Computed values

r2SCAN+rVV10 predicts that LaSb(100)/SnO2(100), fit 2 has a smallest cross-interface atomic separation of 2.41 Å and an interfacial dipole energy of -2.07 eV.
r2SCAN+rVV10 predicts that P-3m1 MgBr2(0001) on R-3m Sr2NI(0001) has a work of separation of 0.123 J/m^2, a smallest cross-interface atomic separation of 3.97 Å and an interfacial dipole energy of 0.0638 eV.
a dielectric-dependent hybrid + SOC gives the SrGeO3/PbTi0.75Sn0.25O3 heterojunction on SrTiO3(001) (remark: this method failed a lab check: barrier for electrons) an electron barrier from SrGeO3 into PbTi0.75Sn0.25O3 of 1.27 eV.
Measurements on ZnS (phase not stated) find a Young's modulus of 74.5 GPa (FLIR grade). Measurements on ZnS (β, F-43m) find a shear modulus of 31.2 GPa. r2SCAN meta-GGA predicts that zinc sulfide (ZnS) (space group Pbam, No. 55) has a shear elastic modulus of 31 GPa and a Young's modulus of 82 GPa.
r2SCAN+rVV10 gives Nb2O5(100)/CoAl2O4(111) a work of separation of 1.58 J/m^2, a smallest cross-interface atomic separation of 1.82 Å and an interfacial dipole energy of -1.03 eV.
r2SCAN+rVV10 with HSE06 band edges gives F-43m ZnTe(110) on I4/mmm La2O2Te(103), fit 2 a hole barrier from ZnTe into La2O2Te of 0.465 eV and an electron barrier from La2O2Te into ZnTe of -0.118 eV.
r2SCAN+rVV10 with HSE06 band edges gives Fm-3m NaCl(100) on P63mc BeO(10-10) a hole barrier from NaCl into BeO of 0.303 eV and an electron barrier from BeO into NaCl of -2.61 eV.
r2SCAN+rVV10 predicts that P21/m MoTe2(001) on F-43m BeTe(110) (remark: this method failed a lab check: work of separation) has a work of separation of 0.203 J/m^2.
r2SCAN+rVV10 with HSE06 band edges gives cubic GaN(110) with an AlAs(110) overlayer a hole barrier from AlAs into GaN of 1.22 eV and an electron barrier from GaN into AlAs of 0.197 eV.
r2SCAN+rVV10 predicts that Pna21 MgSiN2(010) on F-43m GaP(110) has a work of separation of 1.19 J/m^2, a smallest cross-interface atomic separation of 1.81 Å and an interfacial dipole energy of -0.780 eV.
r2SCAN+rVV10 gives the Ir(001)/calcite-structured MgCO3(10−14) interface an interfacial distance of 2.05 Å.
r2SCAN+rVV10 predicts that Au(111)/tetragonal HfO2(001) (remark: this method failed a lab check: work of separation) has a work of separation of 0.679 J/m^2.
r2SCAN+rVV10 predicts that Nb2C(201)/BaGeF6(11-20) has a smallest cross-interface atomic separation of 2.30 Å and an interfacial dipole energy of 0.750 eV.
r2SCAN+rVV10 predicts that tetragonal MoO2(100)/AlN(11-20) (remark: this method failed a lab check: work of separation) has a work of separation of 1.97 J/m^2.
r2SCAN+rVV10 with HSE06 band edges predicts that Ag3AsSe3(11-20) with a Bi2Se3(0001) overlayer has a hole barrier from Bi2Se3 into Ag3AsSe3 of -1.11 eV and an electron barrier from Ag3AsSe3 into Bi2Se3 of -2.23 eV.
a dielectric-dependent hybrid + SOC gives the β-Al0.5In0.25Ga1.25O3/β-Ga0.5Al1.5O3 heterojunction on β-Al0.75Ga1.25O3(010) an electron barrier from β-Al0.5In0.25Ga1.25O3 into β-Ga0.5Al1.5O3 of 1.35 eV, a calculated energy gap of β-Al0.5In0.25Ga1.25O3 of 5.24 eV and a calculated energy gap of β-Ga0.5Al1.5O3 of 6.86 eV.
r2SCAN+rVV10 gives Nb3Se4(10-10)/SnO2(110) a smallest cross-interface atomic separation of 2.20 Å and an interfacial dipole energy of -2.49 eV.
r2SCAN+rVV10 with HSE06 band edges gives La2SiO5(010) with a ScN(100) overlayer a hole barrier from ScN into La2SiO5 of 2.90 eV and an electron barrier from La2SiO5 into ScN of -2.42 eV.
r2SCAN+rVV10 gives TiN(100)/LiF(100) (remark: this method failed a lab check: work of separation) a work of separation of 0.359 J/m^2.
r2SCAN+rVV10 with HSE06 band edges predicts that LiCoO2(10-14) with a NaCl(100) overlayer has a hole barrier from NaCl into LiCoO2 of -2.09 eV and an electron barrier from LiCoO2 into NaCl of 0.343 eV.
r2SCAN+rVV10 gives NaCl(100)/Cu3TaSe4(110), fit 3 a work of separation of 0.382 J/m^2, a smallest cross-interface atomic separation of 2.27 Å and an interfacial dipole energy of -1.29 eV.
r2SCAN+rVV10 predicts that Fm-3m Ag(111) on R-3m YOF(0001) (remark: this method failed a lab check: work of separation) has a work of separation of 0.446 J/m^2.
r2SCAN+rVV10 gives P-3m1 Ta2C(0001) on P63mc AlN(11-20), fit 4 a smallest cross-interface atomic separation of 2.22 Å and an interfacial dipole energy of 1.66 eV.
r2SCAN meta-GGA predicts that the Mn-Fe-Rh compound MnFe5Rh2 (space group Pn-3m, No. 224) has a maximum magnetic moment on an individual atom of 3.64 Bohr magnetons, a saturation magnetisation μ_0M_s of 2.26 T, a spin polarization ratio at the Fermi energy (absolute value) of 62 % and a FM stabilisation energy against the most favourable competing order of 18 meV per magnetic atom.
r2SCAN meta-GGA predicts that Sb on Si(110) has an interface energy E_int of 0.514 J/m^2.
r2SCAN+rVV10 gives Bi3Se4(0001)/BaF2(111) (remark: this method failed a lab check: work of separation) a work of separation of 0.345 J/m^2.
r2SCAN+rVV10 with HSE06 band edges gives Fm-3m MgO(100) on P63/m Si3N4(10-10) a hole barrier from MgO into Si3N4 of -2.07 eV and an electron barrier from Si3N4 into MgO of -1.16 eV.
r2SCAN+rVV10 gives WC(10-10)/IrGe(001) a work of separation of 3.12 J/m^2, a smallest cross-interface atomic separation of 1.92 Å and a junction contact potential of 0.679 eV.
r2SCAN+rVV10 gives the Mo(110)/TaN-terminated ε-Fe2N-structured Ta2N(−12−11) interface a work of separation of 4.60 J/m^2, an effective work of adhesion min(W_sep, 2γ_metal) of 4.60 J/m^2, a contact angle θ of 68.7 degrees and an interfacial distance of 2.28 Å.
r2SCAN+rVV10 gives C2/m Nb6C5(110) on Fm-3m SrF2(111) (remark: this method failed a lab check: work of separation) a work of separation of 1.08 J/m^2.
r2SCAN+rVV10 predicts that TaSb2(001)/rhombohedral Al2O3(01-12) (remark: this method failed a lab check: work of separation) has a work of separation of 1.25 J/m^2.
r2SCAN+rVV10 predicts that Ti5Si3(0001)/tetragonal HfO2(101) has a smallest cross-interface atomic separation of 2.05 Å and an interfacial dipole energy of -0.692 eV.